| formula | case | method | remark | result |
|---|---|---|---|---|
| β-Al1.25In0.5Ga0.25O3/β-Al1.5In0.25Ga0.25O3 on β-Ga2O3(001) | - | a dielectric-dependent hybrid + spin-orbit coupling | this method failed a lab check: barrier for holes | hole barrier from the first layer into the second 0.146 eV |
| GaN channel with a Ta$_{0.8}$Sr$_{0.2}$O$_{2.2}$ dielectric | - | dielectric-dependent PBE0 | a learned potential made the glass | calculated insulator gap 5.901 eV |
| P63/mmc Zr(0001) on R-3m RbLuO2(0001) | - | r2SCAN+rVV10 with HSE06 band edges | this method failed a lab check: a barrier's change between two metals on one substrate | electron barrier 4.42 eV; hole barrier 0.75 eV |
| P21/c MoO2(010) on I-42d SiO2(101) | - | r2SCAN+rVV10 with HSE06 band edges | this method failed a lab check: a barrier's change between two metals on one substrate | electron barrier 3.54 eV; hole barrier 4.28 eV |
| full-Heusler Co$_{2}$FeSi (111)/SiO$_{2}$ (001) (I$\bar{4}$2d) stack | - | r2SCAN+rVV10 | - | shortest distance across 1.92 Å; interface dipole -3.53 eV |
| orthorhombic BaPd (111)/orthorhombic SrNb$_{6}$O$_{16}$ (010) stack | - | r2SCAN+rVV10 | this method failed a lab check: work of separation | work of separation 1.99 J/m² |
| tetragonal GeO$_{2}$ (101)/hexagonal BN (0001) stack | - | r2SCAN+rVV10 | - | work of separation 0.36 J/m²; shortest distance across 2.91 Å; interface dipole 0.18 eV |
| 1T-PtTe$_{2}$ (0001)/tetragonal PdSe (100) stack | - | r2SCAN+rVV10 | - | shortest distance across 2.58 Å; interface dipole -0.95 eV |
| hexagonal TaB$_{2}$ (10$\bar{1}$2)/tetragonal SrTiN$_{2}$ (001) stack | - | r2SCAN+rVV10 | - | shortest distance across 1.54 Å; interface dipole 2.61 eV |
| orthorhombic LiB$_{3}$O$_{5}$ (100)/monoclinic HfS$_{3}$ (001) | - | r2SCAN+rVV10 with HSE06 band edges | - | valence offset (film less substrate) -2.14 eV; conduction offset (film less substrate) 4.34 eV |
| monoclinic Ta$_{2}$O$_{5}$ (100)/1L-WS$_{2}$ stack | - | r2SCAN+rVV10 | an idealized interface; this method failed its lab check | inverse interface capacitance with relaxed ions 9.0 m²/F; added equivalent oxide thickness with relaxed ions 3.1 Å |
| cubic Sc$_{3}$InN (110)/tetragonal Pr$_{2}$O$_{2}$Te (103) stack | - | r2SCAN+rVV10 | this method failed a lab check: work of separation | work of separation 1.36 J/m² |
| B32 LiGa (110)/orthorhombic CaTiO$_{3}$ (100) stack | - | r2SCAN+rVV10 | this method failed a lab check: work of separation | work of separation 1.06 J/m² |
| hexagonal Cr$_{2}$AlC (0001)/orthorhombic MgB$_{7}$ (011) stack | - | r2SCAN+rVV10 | - | shortest distance across 2.01 Å; interface dipole 0.12 eV |
| hexagonal C (0001) contact to zircon-type HfSiO$_{4}$ (100) | - | r2SCAN+rVV10 with HSE06 band edges | this method failed a lab check: a barrier's change between two metals on one substrate | electron barrier 2.58 eV; hole barrier 4.71 eV |
| TiB/F-terminated diamond (110) | - | DFT (r2SCAN) | - | interface energy -3.43 J/m² |
| Pd (001) in contact with Hf-ended orthorhombic perovskite-structured SrHfO$_{3}$ (010) | - | r2SCAN+rVV10 | - | spacing 2.12 Å |
| crystalline Os3Hf on amorphous Al2O3 with 7 O/nm² between them | - | DFT (r2SCAN) | a learned potential made the glass | work function of the parted electrode 4.549 eV; unrelaxed work of separation 2.263 J/m² |
| Fm-3m LaSb(100) on Fm-3m NdTe(100) | - | r2SCAN+rVV10 | - | work of separation 1.37 J/m²; shortest distance across 3.15 Å; contact potential 0.77 eV |
| arsenic replacing silicon at the interface between Er$_{3}$Si$_{5}$(0001) and Si(111) | 1.3×10¹⁴ per cm² | hybrid DFT (HSE06) | a lone dopant may differ; an idealized interface; the same calculation in r2SCAN failed its lab check | electron barrier 0.18 eV; hole barrier 0.97 eV |
| ZrO$_{2}$ covered by crystalline Ni$_{3}$Mo, with 4.5 O/nm² at the interface | - | DFT (r2SCAN) | a learned potential made the glass | work function of the parted electrode 5.622 eV; unrelaxed work of separation 2.619 J/m² |
| Im-3m Nb(100) on Fm-3m Cs2ZrCl6(100) | - | r2SCAN+rVV10 | this method failed a lab check: work of separation | work of separation 0.29 J/m² |
| TiAl3-type NbGa$_{3}$ (101)/orthorhombic CaBr$_{2}$ (010) stack | - | r2SCAN+rVV10 | this method failed a lab check: work of separation | work of separation 0.62 J/m² |
| YPt$_{3}$/H-terminated diamond (110) | - | DFT (r2SCAN) | - | interface energy 0.43 J/m² |